First-principles data

When TiNb2Pt4Al (space group R-3m) (on the lattice of TiNb2Ru4Al) is calculated with MS2, the DOS within ~0.2 eV of EF is 0.706 states/eV per atom.
We ran PBEsol on TaMo₈ (space group I4/mmm) (at 1.5 GPa) (remark: doubtful: the k-mesh, or the interpolation on it, may be too coarse) and found that its DOS within ~0.2 eV of EF is 0.553 states/eV per atom.
When Fe₃Pd₄ (space group C2/m) is calculated with BEEF-vdW, the DOS within ~0.2 eV of EF is 0.847 states/eV per atom, the spin polarisation near the Fermi level is -70.26 % and the maximum spin magnetic moment on a single atom is 3.021 μ_B.
When Cr₂Ru₃Cu (space group P4/mmm) is calculated with PBEsol, the DOS within ~0.2 eV of EF is 1.242 states/eV per atom.
When Ti₅Fe₄Ni (space group P4/mmm) is calculated with HSEsol, the DOS within ~0.2 eV of EF is 0.407 states/eV per atom.
We ran HSE06 on TaCu₃ (space group P6₃/mmc) and found that its DOS within ~0.2 eV of EF is 0.616 states/eV per atom.
When YGe₃ (space group Cmcm) ((100) biaxial strain, ε = +2%) is calculated with PBEsol, the DOS within ~0.2 eV of EF is 0.326 states/eV per atom, the E_strained − E_unstrained is 7.468 meV atom⁻¹ and the ⟨σ∥⟩ (tension positive) is 2.912 GPa.
When Zr₃Ga₄ (space group Immm) is calculated with OFR2, the DOS within ~0.2 eV of EF is 0.445 states/eV per atom.
We ran LDA+U on FeZnPb₂O₆ (space group R3) and found that its DOS within ~0.2 eV of EF is 0.198 states/eV per atom, its spin polarisation near the Fermi level is -70.90 % and its maximum spin magnetic moment on a single atom is 4.135 μ_B.
When Ta₄AuC₂As (space group P6̄m2) ((0001) biaxial strain, ε = +0.8%) is calculated with optB86b-vdW, the DOS within ~0.2 eV of EF is 0.334 states/eV per atom.
When TiTaNbMo6 (space group P312) is calculated with v2-sregTM, the DOS within ~0.2 eV of EF is 0.711 states/eV per atom.
We ran r²SCAN+rVV10 on Ti₂SSe₃ (space group Pm) and found that its DOS within ~0.2 eV of EF is 0.189 states/eV per atom.